Calculated properties

a-In–Ga–Zn–O with cation ratio In:Ga:Zn = 1:3:2, O atom (neighbours Zn at 1.86 Å (which has 2 O), Ga at 1.87 Å (5 O), Zn at 1.97 Å (4 O); 1.79 Å from the defect) at an O vacancy holding one H (charge 0; as H on metal; the missing O was bonded to 2 Ga and 1 Zn; nearest metals Zn at 1.4 Å, Ga at 1.9 Å, Ga at 2.3 Å, Zn at 3.1 Å and Zn at 3.7 Å) by LAK on r2SCAN geometries (remark: not checked against measurements; a learned potential made the glass; this form is never the stable one in HSE06) => A_iso(¹⁷O) -38.2 MHz, smallest-magnitude principal value of the ¹⁷O hyperfine tensor -25.1 MHz, ¹⁷O HFC tensor principal value of intermediate magnitude -25.3 MHz, ¹⁷O hyperfine tensor eigenvalue of greatest magnitude -64.3 MHz